Calculated properties

## wurtzite-derived BeSiN₂, temperature: 300, grain: 20
DFT (r2SCAN) results
lattice thermal conductivity in its best direction at 300 K by the Boltzmann equation in r2SCAN: 147.99 W/(m K)
mean lattice thermal conductivity with one isotope of each element at 300 K by the Boltzmann equation in r2SCAN: 150.08 W/(m K)
share of the heat-carrying phonons' scattering that is by four-phonon collisions at 300 K by the Boltzmann equation in r2SCAN: 1.7 %
free path beyond which half of the heat is carried at 300 K by the Boltzmann equation in r2SCAN: 199.0 nm
lattice thermal conductivity along a at 300 K by the Boltzmann equation in r2SCAN: 145.43 W/(m K)
lattice thermal conductivity along b at 300 K by the Boltzmann equation in r2SCAN: 140.44 W/(m K)

## CsSnBi (Cmc21)
DFT (r2SCAN) results
lattice thermal conductivity in its best direction at 300 K by the Boltzmann equation in r2SCAN: 0.23 W/(m K)

## anatase-type SnO₂ (I4₁/amd, tetragonal), temperature: 300
DFT (r2SCAN) results
lattice thermal conductivity in its best direction at 300 K by the Boltzmann equation in r2SCAN: 27.58 W/(m K)
mean lattice thermal conductivity with one isotope of each element at 300 K by the Boltzmann equation in r2SCAN: 25.05 W/(m K)
share of the heat-carrying phonons' scattering that is by four-phonon collisions at 300 K by the Boltzmann equation in r2SCAN: 5.8 %
free path beyond which half of the heat is carried at 300 K by the Boltzmann equation in r2SCAN: 54.5 nm
lattice thermal conductivity along a at 300 K by the Boltzmann equation in r2SCAN: 27.58 W/(m K)
lattice thermal conductivity along b at 300 K by the Boltzmann equation in r2SCAN: 27.58 W/(m K)
expt.: SnO2 (rutile, P42/mnm): thermal conductivity = 55 W/(m K) (in the basal plane)

## bismuth tantalum sulfide BiTa₃S₆ (R3̄c, rhombohedral), temperature: 300
DFT (r2SCAN) results
remark: without scattering by electrons
lattice thermal conductivity in its best direction at 300 K by the Boltzmann equation in r2SCAN: 10.90 W/(m K)
mean lattice thermal conductivity with one isotope of each element at 300 K by the Boltzmann equation in r2SCAN: 8.20 W/(m K)
lattice thermal conductivity along a at 300 K by the Boltzmann equation in r2SCAN: 10.90 W/(m K)
lattice thermal conductivity along b at 300 K by the Boltzmann equation in r2SCAN: 10.90 W/(m K)
lattice thermal conductivity along c at 300 K by the Boltzmann equation in r2SCAN: 2.55 W/(m K)

## magnesium zinc selenide MgZn₃Se₄ (P4̄3m, cubic), temperature: 300
DFT (r2SCAN) results
lattice thermal conductivity in its best direction at 300 K by the Boltzmann equation in r2SCAN: 13.23 W/(m K)
mean lattice thermal conductivity with one isotope of each element at 300 K by the Boltzmann equation in r2SCAN: 13.95 W/(m K)
share of the heat-carrying phonons' scattering that is by four-phonon collisions at 300 K by the Boltzmann equation in r2SCAN: 15.6 %
free path beyond which half of the heat is carried at 300 K by the Boltzmann equation in r2SCAN: 106.4 nm
lattice thermal conductivity along a at 300 K by the Boltzmann equation in r2SCAN: 13.23 W/(m K)
lattice thermal conductivity along b at 300 K by the Boltzmann equation in r2SCAN: 13.23 W/(m K)

## Ag₂CdSiTe₄ (Pc, monoclinic)
r2SCAN+rVV10 results
lattice thermal conductivity in its best direction at 300 K by the Boltzmann equation in r2SCAN: 0.69 W/(m K)

## CuInSiTe₄ (I4̄, tetragonal), temperature: 300
DFT (r2SCAN) results
lattice thermal conductivity in its best direction at 300 K by the Boltzmann equation in r2SCAN: 4.36 W/(m K)
mean lattice thermal conductivity with one isotope of each element at 300 K by the Boltzmann equation in r2SCAN: 4.01 W/(m K)
share of the heat-carrying phonons' scattering that is by four-phonon collisions at 300 K by the Boltzmann equation in r2SCAN: 8.8 %
free path beyond which half of the heat is carried at 300 K by the Boltzmann equation in r2SCAN: 70.9 nm
lattice thermal conductivity along a at 300 K by the Boltzmann equation in r2SCAN: 4.36 W/(m K)
lattice thermal conductivity along b at 300 K by the Boltzmann equation in r2SCAN: 4.36 W/(m K)

## zinc beryllium oxide ZnBe₂O₃ (Cmc2₁, orthorhombic), temperature: 300
DFT (r2SCAN) results
lattice thermal conductivity in its best direction at 300 K by the Boltzmann equation in r2SCAN: 34.70 W/(m K)
mean lattice thermal conductivity with one isotope of each element at 300 K by the Boltzmann equation in r2SCAN: 33.58 W/(m K)
share of the heat-carrying phonons' scattering that is by four-phonon collisions at 300 K by the Boltzmann equation in r2SCAN: 3.9 %
free path beyond which half of the heat is carried at 300 K by the Boltzmann equation in r2SCAN: 302.4 nm
lattice thermal conductivity along a at 300 K by the Boltzmann equation in r2SCAN: 29.80 W/(m K)
lattice thermal conductivity along b at 300 K by the Boltzmann equation in r2SCAN: 32.34 W/(m K)